Computed values

| formula | symmetry | method | enthalpy of formation [eV per atom] |
|---|---|---|---|
| monoclinic ordered Hf0.5Zr0.5Br4 | P2 | PBE+D3(BJ) | -1.6 |
| tetragonal Mn2CdSi | P4/mmm | PET-OMat-S (machine-learned potential) | 0.0 |